{"compound": "HfFe2Be", "space_group": "I4/mmm", "method": "r2SCAN meta-GGA", "computed bandgap energy [eV]": 0.0}
{"compound": "triclinic Tl3PS6", "space_group": "#1", "method": "r2SCAN meta-GGA", "remark": "the crystal is unstable", "negative of the reaction energy for O2 uptake [eV per molecule]": 5.24}
{"compound": "K2Lu2MnO5", "space_group": "P3m1", "method": "r2SCAN meta-GGA", "maximum local magnetic moment [Bohr magnetons]": 3.91, "μ0M [T]": 0.00, "energy of the lowest non-ferromagnetic order relative to the ferromagnetic state [meV per magnetic atom]": -183}
{"compound": "RbFe3O5", "space_group": "P-1", "method": "r2SCAN meta-GGA", "E_f [eV per atom]": -1.6}
{"compound": "rhombohedral Rb2Mn3F12", "space_group": "#166", "method": "r2SCAN+U", "remark": "the magnetic order is undecided", "magnetic moment per atom [μB/atom]": 0.6}
{"compound": "monoclinic Ni6MnO7", "space_group": "#12", "method": "r2SCAN+U", "magnetic moment per atom [μB/atom]": 0.0}
{"compound": "monoclinic CaTi2O5", "space_group": "#12", "method": "r2SCAN meta-GGA", "magnetic moment per atom [μB/atom]": 0.0}
{"compound": "rhombohedral SbAsTe3", "space_group": "#160", "method": "r2SCAN+D4", "E_f [eV per atom]": 0.0}
{"compound": "trigonal RhTeI", "space_group": "#156", "method": "r2SCAN+D4", "magnetic moment per atom [μB/atom]": 0.0}
{"compound": "cubic EuPdH3", "space_group": "#221", "method": "r2SCAN meta-GGA", "maximum local magnetic moment [Bohr magnetons]": 6.74, "μ0M [T]": 1.49, "magnitude of the spin polarisation P at the Fermi energy [%]": 50, "energy of the lowest non-ferromagnetic order relative to the ferromagnetic state [meV per magnetic atom]": 6}
{"compound": "FeCo2Ge2", "space_group": "P-6m2", "method": "r2SCAN meta-GGA", "E_f [eV per atom]": 0.1}
{"compound": "cubic RhAsS", "space_group": "#198", "observed": "RhAsS (phase not stated): band gap 1.2 eV", "method": "G0W0 with spin-orbit coupling", "computed bandgap energy [eV]": 1.9}
{"compound": "rhombohedral Pt3Ga2Al3", "space_group": "#166", "method": "r2SCAN meta-GGA", "E_f [eV per atom]": -0.9}
{"compound": "monoclinic Na3BP2", "space_group": "#15", "method": "r2SCAN meta-GGA", "electronic dielectric permittivity εel (r2SCAN meta-GGA)": 4.95}
{"compound": "tetragonal CaPbS2", "space_group": "#129", "method": "r2SCAN meta-GGA", "computed bandgap energy [eV]": 1.5}
{"compound": "orthorhombic TaRuB", "space_group": "#51", "method": "DFT (PBE)", "G [GPa]": 147.6, "E [GPa]": 379}
{"compound": "tetragonal LiFe(SeO3)2", "space_group": "#122", "method": "r2SCAN+U", "magnetic moment per atom [μB/atom]": 0.0}
{"compound": "NaSr4N2I3", "space_group": "R3m", "method": "HSE06 hybrid DFT", "computed Eg (direct) [eV]": 2.97}
{"compound": "hexagonal KPtAs", "space_group": "#194", "method": "r2SCAN meta-GGA", "mean atomic volume [Å³ per atom]": 26}
{"compound": "cubic Ti4Fe3Rh", "space_group": "#229", "method": "r2SCAN meta-GGA", "density [g/cm3]": 7.01, "formation energy ΔEcp relative to the most competing phases [meV per atom]": 23, "cohesive energy of the solid [eV per atom]": 5.14, "DOS at EF [per eV per atom]": 0.56}
{"compound": "rhombohedral In2SnBr6", "space_group": "#146", "method": "HSE06 hybrid DFT", "computed bandgap energy [eV]": 2.7}
{"compound": "BaIn2Ge6", "space_group": "P2/m", "method": "r2SCAN meta-GGA", "E_f [eV per atom]": -0.2}
{"compound": "tetragonal Ca4CoO5", "space_group": "#87", "method": "r2SCAN+U+rVV10", "maximum local magnetic moment [Bohr magnetons]": 2.65, "μ0M [T]": 0.00, "energy of the lowest non-ferromagnetic order relative to the ferromagnetic state [meV per magnetic atom]": -17}
{"compound": "monoclinic ThOF2", "space_group": "#6", "observed": "ThOF2 (phase not stated): density 9.1 g/cm³", "method": "r2SCAN meta-GGA", "density [g/cm3]": 7.65, "cohesive energy of the solid [eV per atom]": 6.89}